Calculated properties

[r2SCAN+rVV10] cubic TbHg(100)/cubic ZnSe(110) interface, lattice match 2 (remark: this method failed a lab check: work of separation): ideal work of separation = 2.09 J/m²
[r2SCAN+rVV10 with HSE06 band edges] Pb(100) contact to 1L MoS₂ (remark: this method failed a lab check: a barrier's change between two contacts, against spectra): barrier height Φ_Bn = 0.315 eV, barrier height Φ_Bp = 1.76 eV
[r2SCAN with HSE06 band edges] HfN on Si(110) (remark: this method failed a lab check: a barrier's change between two nitrides or other such compounds on Si or Ge): barrier height Φ_Bn = 0.355 eV, barrier height Φ_Bp = 0.764 eV
[r2SCAN+rVV10] rhombohedral GaF₃(101̄4)/cubic KBr(100) interface: ideal work of separation = 0.435 J/m², shortest nearest-neighbour distance across the interface = 2.51 Å, interfacial dipole = 2.41 eV
[r²SCAN] orthorhombic NdPtAl in Pnma, No. 62: energy released on reaction with solid magnesium = 0.13 eV per Mg atom, weight gain in the first step of magnesium uptake = 3.3 %
[r2SCAN+rVV10 with HSE06 band edges] film of B2 HoRh(111) on hexagonal BN(0001) (remark: this method failed a lab check: a barrier's change between two metals on one substrate; 4f levels left out): barrier height Φ_Bn = 2.14 eV, barrier height Φ_Bp = 3.38 eV
[r2SCAN+rVV10] P4/nmm BiOCl(001) on R-3m Ca2AsI(10-14): ideal work of separation = 0.311 J/m², shortest nearest-neighbour distance across the interface = 2.86 Å, interfacial dipole = 0.594 eV
[r2SCAN+rVV10] cubic Na₂S(111)/rhombohedral KErS₂(0001) interface: ideal work of separation = 0.716 J/m², shortest nearest-neighbour distance across the interface = 2.84 Å, interfacial dipole = 2.47 eV
[r²SCAN] hexagonal W₇C₃ in P6₃, No. 173: theoretical density = 17.15 g/cm³, ΔE vs. competing phases = 119 meV atom⁻¹, cohesive energy per atom = 7.85 eV/atom, density of states at the Fermi level = 0.41 per eV per atom
[r2SCAN+rVV10 with HSE06 band edges] tetragonal BaTiO₃(100)/tetragonal Pb₂ZrTiO₆(110) [perovskite (100)] stack: VBM of BaTiO₃ relative to Pb₂ZrTiO₆ = -0.565 eV
[r2SCAN+rVV10] bcc Cs(110)/cubic Mo₃Ge(110) interface: ideal work of separation = 0.999 J/m², shortest nearest-neighbour distance across the interface = 3.57 Å, contact potential difference Φ(Cs) − Φ(Mo₃Ge) = -2.45 eV
[r²SCAN] trigonal Sc₂Ti₅B₈C₃ in P3m1, No. 156: cell volume per atom = 10 A^3/atom